crystal & system & theory & remark & result \\
\hline
hexafluoroacetylacetone (enol) adsorbed on β-Si3N4(0001) with 6.0 NH2 and 6.0 NH per nm² & coverage 0.67 per nm², reacted: split into C5HO2F6 (unbound) and H (on N), 1 O-H bond opened & RPBE-D3//r²SCAN+rVV10 & not checked against measurements; other products may be lower & reactive chemisorption energy, gas-phase reference (negative = exothermic) -1.27 eV \\
pseudomorphic Zr film on the bare Ti-terminated TiN(111) surface & 3 monolayers & r²SCAN+rVV10 & the slab's magnetism may be an artefact & work function (WF) 4.42 eV; shortest interfacial bond length to substrate Ti 3.05 Å; layer-resolved Hirshfeld spin moment per atom of the top layer, absolute value 0.52 μ_B; d-band center of the topmost atomic layer (E$_{F}$ = 0) 1.64 eV \\